Computed values

Crystal, System, Functional, Remark, Ga 1s XPS binding energy shift (initial-state approximation) referenced to the mean of all Ga sites in the defect-free film [eV], "Ga 1s BE shift (initial state only, same atom, defective minus pristine) [eV]"
a-InGaZnO (In:Ga:Zn = 1:4:1), "Ga atom (bonded to 4 O; 2.92 Å from the defect) at an O vacancy (charge +2; the missing O was bonded to 1 In, 1 Ga and 1 Zn; nearest metals Ga at 2.4 Å, Zn at 2.6 Å, In at 2.6 Å, Ga at 2.8 Å and Ga at 2.9 Å)", r2SCAN, "not checked against measurements; a learned potential made the glass; without the cell's charged background, about 0.2 eV higher per unit of positive charge; with the core hole its sign may differ", 0.08, 0.29